Computed values

Calculations on AlGa2As3 (space group P3m1, #156) (ε_biax = +3% in the (0001) plane, all other strains zero) with DFT-PBEsol (remark: without LO-TO splitting) yield a top optical phonon of 346 cm⁻¹. With MACE-MPA-0+D3(BJ) (machine-learned potential), we obtain for Nb2LuLaO8 (space group C2, #5) (remark: without LO-TO splitting) a top optical phonon of 789 cm⁻¹. Calculations on Ti2SiGe (space group C2/m) with DFT-PBEsol (remark: without LO-TO splitting) yield a top optical phonon of 353 cm⁻¹. With DFT-PBEsol, we obtain for Zn4SSe2Te (space group P3m1, #156) (remark: without LO-TO splitting) a top optical phonon of 315 cm⁻¹. Calculations on BaNCTeCl (space group P21/m) with SevenNet-l3i5 (machine-learned potential) (remark: without LO-TO splitting) yield a top optical phonon of 2044 cm⁻¹. Calculations on Al2AsSb (space group R3m, #160) (-0.75% biaxial strain parallel to (0001)) with PBE+D3 (remark: without LO-TO splitting) yield a top optical phonon of 359 cm⁻¹. Calculations on barium fluorohydride (space group F-43m, #216) with SevenNet-l3i5 (machine-learned potential) (remark: without LO-TO splitting) yield a top optical phonon of 784 cm⁻¹. Calculations on titanium(IV) selenide (space group P-3m1, #164) (with the lattice vectors of SnSe2) with DFT (LDA) (remark: without LO-TO splitting) yield a top optical phonon of 218 cm⁻¹. Calculations on NbTaK2O6 (space group P4/mmm, #123) with DFT-PBEsol (remark: without LO-TO splitting) yield a top optical phonon of 820 cm⁻¹. Calculations on indium digermanate (space group Fd-3m, #227) (at 4 gigapascals) with DFT-PBEsol (remark: without LO-TO splitting) yield a top optical phonon of 803 cm⁻¹. Calculations on Al5InP6 (space group Cm, #8) with PET-OMAD-S (machine-learned potential) (remark: without LO-TO splitting) yield a top optical phonon of 448 cm⁻¹. Calculations on Tl2CS (space group R-3m, #166) with PET-MAD-S 1.6 (machine-learned potential) (remark: without LO-TO splitting) yield a top optical phonon of 339 cm⁻¹. Calculations on 2H-aluminum monophosphide (-1.2% biaxial strain parallel to (11-20)) with MACE-MPA-0+D3(BJ) (machine-learned potential) (remark: without LO-TO splitting) yield a top optical phonon of 424 cm⁻¹. Calculations on a two-dimensional (2D) nanosheet of boron nitride with DFT (r2SCAN) (remark: without LO-TO splitting) yield a top optical phonon of 1371 cm⁻¹. Calculations on beta-molybdenum digermanide (space group I4/mmm, #139) with SevenNet-l3i5 (machine-learned potential) (remark: without LO-TO splitting) yield a top optical phonon of 263 cm⁻¹. With MACE-MPA-0 (machine-learned potential), we obtain for NbV2C3 (space group P-3m1, #164) (remark: without LO-TO splitting) a top optical phonon of 623 cm⁻¹.